Relaxed structures from a DFT study of Cu(dmap)2 adsorbed on Al-terminated θ-CuAl2(001) precovered with 3.8 CH3 per nm²

They can include metastable forms and reference structures, such as a clean host or a free molecule. Learned potentials proposed many of the starting structures, and made any amorphous part.

A slab (Al80C17Cu31H45N2O2), relaxed in rev-vdW-DF2 with the first 60 atoms held:
177
Lattice="13.5152 0 0 0 13.5152 0 0 0 25" pbc="T T F"
Al 2.275 0.068 6
Al 5.474 0.428 6
Al 13.447 2.275 6
Al 3.131 2.635 6
Al 7.681 2.771 6
Al 10.88 3.131 6
Al 5.338 4.978 6
Al 8.537 5.338 6
Al 13.087 5.474 6
Al 2.771 5.834 6
Al 10.744 7.681 6
Al 0.428 8.041 6
Al 4.978 8.177 6
Al 8.177 8.537 6
Al 2.635 10.384 6
Al 5.834 10.744 6
Al 10.384 10.88 6
Al 0.068 11.24 6
Al 8.041 13.087 6
Al 11.24 13.447 6
Cu 0 0 7.218
Cu 9.461 1.352 7.218
Cu 5.406 2.703 7.218
Cu 1.352 4.055 7.218
Cu 10.812 5.406 7.218
Cu 6.758 6.758 7.218
Cu 2.703 8.109 7.218
Cu 12.164 9.461 7.218
Cu 8.109 10.812 7.218
Cu 4.055 12.164 7.218
Al 3.987 0.924 8.435
Al 7.186 1.284 8.435
Al 11.736 1.419 8.435
Al 1.419 1.779 8.435
Al 9.393 3.627 8.435
Al 12.591 3.987 8.435
Al 3.627 4.122 8.435
Al 6.826 4.482 8.435
Al 1.284 6.33 8.435
Al 4.482 6.69 8.435
Al 9.033 6.826 8.435
Al 12.232 7.186 8.435
Al 6.69 9.033 8.435
Al 9.889 9.393 8.435
Al 0.924 9.529 8.435
Al 4.122 9.889 8.435
Al 12.096 11.736 8.435
Al 1.779 12.096 8.435
Al 6.33 12.232 8.435
Al 9.529 12.591 8.435
Cu 0 0 9.653
Cu 9.461 1.352 9.653
Cu 5.406 2.703 9.653
Cu 1.352 4.055 9.653
Cu 10.812 5.406 9.653
Cu 6.758 6.758 9.653
Cu 2.703 8.109 9.653
Cu 12.164 9.461 9.653
Cu 8.109 10.812 9.653
Cu 4.055 12.164 9.653
Al 2.331 0.135 10.719
Al 2.87 5.795 10.675
Al 10.641 7.709 10.713
Al 0.142 11.241 10.733
Al 13.459 2.264 10.795
Al 10.912 3.079 10.757
Al 5.4 4.941 10.844
Al 0.43 7.998 10.821
Al 8.103 8.535 10.834
Al 2.724 10.395 10.845
Al 7.928 13.088 10.759
Al 11.211 13.387 10.764
Al 5.4 0.452 10.911
Al 3.165 2.686 10.864
Al 7.653 2.766 10.906
Al 8.493 5.275 10.861
Al 13.117 5.45 10.856
Al 5.007 8.245 10.866
Al 10.343 10.815 10.882
Al 5.854 10.761 10.982
Cu 13.472 0.036 12.099
Cu 9.461 1.327 12.091
Cu 1.35 4.015 12.132
Cu 10.797 5.314 12.063
Cu 6.755 6.728 12.119
Cu 2.701 8.189 12.14
Cu 12.114 9.422 12.134
Cu 5.351 2.707 12.223
Cu 8.089 10.728 12.176
Cu 4.135 12.158 12.192
Al 1.686 1.639 12.927
Al 4.327 6.509 12.922
Al 12.222 7.154 12.95
Al 0.882 9.78 12.932
Al 7.129 1.063 12.998
Al 12.543 3.641 13.019
Al 1.471 6.258 13.03
Al 9.181 6.963 12.999
Al 12.026 11.759 12.955
Al 9.494 12.576 12.984
Al 9.472 3.501 13.148
Al 1.807 12.282 13.059
Al 11.616 1.096 13.382
Al 6.253 4.666 13.485
Al 7.184 8.785 13.461
Al 9.99 9.586 13.531
Al 3.542 10.133 13.536
Al 6.37 12.032 13.529
Al 4.241 0.784 13.577
Al 3.434 3.91 13.569
O 0.082 6.737 14.218
Cu 11.041 5.364 14.399
O 9.42 3.516 14.938
H 9.278 1.462 15.123
H 0.334 8.475 15.324
C 6.756 8.434 15.384
H 0.097 1.923 15.499
C 6.506 4.758 15.46
C 0.141 7.392 15.506
H 5.74 8.02 15.475
C 3.545 10 15.531
C 10.104 10.011 15.51
C 6.631 11.851 15.516
H 0.159 0.137 15.555
C 4.251 0.594 15.577
N 11.72 0.965 15.573
C 3.174 3.816 15.564
H 11.62 8.045 15.566
C 9.574 2.341 15.738
H 7.56 4.921 15.719
H 7.448 7.644 15.715
H 9.577 10.952 15.724
H 7.576 11.32 15.701
H 11.608 3.036 15.753
H 2.149 3.497 15.823
H 2.254 7.11 15.799
H 2.678 9.393 15.835
H 11.653 12.379 15.793
C 13.156 1.025 15.944
H 6.165 3.826 15.936
H 5.902 5.587 15.858
H 11.14 10.126 15.868
H 6.723 12.867 15.929
H 4.303 13.05 15.862
H 10.075 13.182 15.936
H 3.31 1.008 15.97
H 3.344 4.82 15.983
H 4.446 9.556 15.969
H 3.413 11.007 15.957
H 5.088 1.116 16.068
C 11.052 2.169 16.139
H 3.876 3.133 16.059
H 9.613 9.235 16.119
H 6.852 9.295 16.056
H 5.836 11.333 16.068
C 12.268 7.382 16.158
C 11.14 13.265 16.185
N 11.53 6.094 16.283
C 1.312 6.856 16.311
H 9.669 7.113 16.253
H 1.283 5.768 16.431
H 7.609 2.447 16.647
H 13.098 4.708 16.671
C 10.206 6.4 16.89
H 13.263 1.064 17.043
C 8.66 2.386 16.955
H 9.619 5.475 16.954
H 11.168 2.128 17.24
C 12.245 5.165 17.185
H 12.369 7.838 17.165
H 1.34 7.326 17.306
H 11.258 13.307 17.284
H 11.557 4.376 17.503
H 8.791 1.476 17.561
H 8.883 3.259 17.589
H 10.332 6.835 17.9
H 12.602 5.701 18.085
